Calculated properties

Formula	Space group	Case	Functional	Remark	Result
Sb-doped InGaZnO$_4$ (R3m, 6.25% of Ga sites, 7.7×10²⁰ cm⁻³)	-	crystal with Ga and Zn in separate layers, periodic array of neutral dopants, at the undoped r2SCAN lattice, site symmetry 3m, no spin-orbit coupling	TASK on r²SCAN geometries	not checked against measurements; another form is close in energy, and other methods may prefer it; the conduction band edge is ill-defined	energy shift on doping of the lowest component of the split conduction band minimum -0.953 eV; spectral weight (split conduction band edge, lowest level) 43 %; conduction band edge shift ΔE$_c$ on doping (second-lowest split level) 0.471 eV; spectral weight of the first excited sublevel of the split conduction band minimum (CBM) 56 %
slab model of the orthorhombic Pca21 ZrO$_2$ (010) surface (free-standing, 4 cation layers)	-	polar axis c, bare	r²SCAN+rVV10	not checked against measurements; it may have no barrier to the lower form; only metastable	surface energy σ (mean of both faces) 2.07 J m-2; E − E(bulk monoclinic P21/c) 902.2 meV per cation; E$_{rel}$ with respect to the lowest minimum located for this film 132 meV per cation; absolute difference in E$_{vac}$ between the top and bottom surfaces 0.00 eV
gaseous Cu(MeCp)2	-	name: bis(methylcyclopentadienyl)copper	ωB97M-V without VV10//ωB97X-D3(BJ)	-	electric dipole moment 0.69 D
additional Cl atom in a-TiN	-	mean over cells, without zero-point energy	PBEsol on rescaled r²SCAN geometries	not checked against measurements; one hop may have a higher saddle; an unconverged hop may be higher; the chain of hops may not join up in DFT; for H in metallic glasses such barriers are mostly above the measured ones; a learned potential made the glass	E$_a$,perm (per atom, vs. Cl$_2$ gas) 2.15 eV
cobalt disilicide (CoSi$_2$)	#225	random distribution of Pt on the Co sublattice, 12.1 per 100 lattice sites, or 36% of the Co sites	DFT (PBEsol)	-	mass per unit volume 6.67 g/cm^3; relative volume difference from the pristine crystal with the same number of sites (uncertain by 0.5 percentage points or more) 9.1 %
IrO2	P42/mnm	Pd migration by the interstitial mechanism	r2SCAN meta-GGA	not checked against measurements	migration barrier E$_m$ (∥ [001]) 0.18 eV; barrier to long-range 3D migration 2.00 eV; dissolution energy of Pd at the rate-limiting saddle point (reference: bulk palladium) 5.43 eV
α-cristobalite SiO2(101) with 4.9 single silanols per nm²	-	O atom (in C3H9O4Si; bonded to O and Si; accepting an H bond from O) of the adsorbed product of the step O-SiHMe(OEt)* + O3 → O-SiMe(OEt)(OOOH)* (earlier: SiHMe(OEt)2 binds at O-H and loses OEt as EtOH), coverage 0.61 per nm²	r²SCAN ΔSCF on r²SCAN+rVV10 geometries	not checked against measurements; the product may have lower forms	O 1s initial-state shift vs O bound to O in gaseous O$_3$ -1.18 eV
amorphous ternary oxide containing gallium and zinc in a mole ratio of 1 to 2	-	Zn atom (bonded to 3 O and 1 H; to 4 O without the defect; 1.82 Å from the defect) at an O vacancy holding one H (charge +1; as H on metal; the missing O was bonded to 2 Ga and 1 Zn; nearest metals Zn at 1.9 Å, Ga at 2.0 Å, Ga at 2.4 Å, Zn at 3.2 Å and Ga at 3.3 Å)	LAK on r²SCAN geometries	such values missed their lab check; a learned potential made the glass	C_Q(⁶⁷Zn) -25.8 MHz
non-crystalline Al$_2$O$_3$ layer over a non-crystalline In$_3$GaZn$_2$O$_8$ underlayer	-	model's only O atom bonded to two Al in the amorphous Al2O3 in a stack	PBEsol on HSE06 geometries	atoms' shifts narrowly missed their lab check; one small model of the interface	O 1s initial-state CLS with respect to the average line position in the a-Al$_2$O$_3$ interior -0.96 eV
reaction Al(CH3)3I* + Cu* → Al(CH3)2I* + Cu(CH3)* on Cu(111)	-	-	RPBE//rev-vdW-DF2	this method puts whole depositions too far uphill; an adsorbate has partly split	energy of reaction with all species adsorbed separately -0.43 eV
GaN(10$\bar{1}$0) surface passivated with one fluorine atom on every top-layer gallium and one hydrogen atom on every top-layer nitrogen	-	etch step *Ga + *NH + HF(g) + NH3(g) → *Ga-F + *NH-H + NH3(g) (HF splitting its H-F bond over Ga and NH, with NH3 as the proton's relay), 0.99 nm² cell	transition-state theory on rev-vdW-DF2//r²SCAN+rVV10	not checked against measurements; a barrierless path may exist; a higher saddle may lie on the way; the products lie above the transition state; the saddle covers only a later part of the step	common logarithm of the barrier-crossing rate coefficient in s⁻¹ from the beginning of the reaction path at 25 °C -11.0; common logarithm of the barrier-crossing rate coefficient in s⁻¹ from the beginning of the reaction path at 250 °C -0.9; common logarithm of the barrier-crossing rate coefficient in s⁻¹ from the beginning of the reaction path at 600 °C 4.5
alpha-aluminum(III) oxide	-	(C$_{\mathrm{O}}$ + F$_{\mathrm{O}}$) complex, in its lowest form at each charge	DD-r²SCAN	the supercell may bias an open shell's anisotropy; not checked against measurements	slope of the defect formation energy versus biaxial strain in the (001) plane (tensile positive) for charge state 0 -186 meV/%; dE_f/dε for uniaxial stress ∥ [100] (ε > 0 in tension, q = 0, min. over orientations) -76 meV/%; dE_f/dε for uniaxial stress ∥ [100] (ε > 0 in tension, q = 0, max. over orientations) -51 meV/%